According to HSE06 hybrid DFT, Si substituting for C close to the interface between SiO2 and 4H-SiC(1-100) (0.2 Å into the amorphous SiO2 from interface 1, at a site bonded to 1 O + 3 Si) (remark: one site in one model; one charge is only metastable; includes a wider rearrangement of the stack; this method missed its lab check; includes rebonding) has an optical transition level for charge +2 → +1 above E_V of 4H-SiC of 0.70 eV, a lattice relaxation energy following the vertical +2 → +1 transition of 0.92 eV and a 1D configuration coordinate offset ΔQ, charge states +2/+1 of 10.5 amu^½ Å.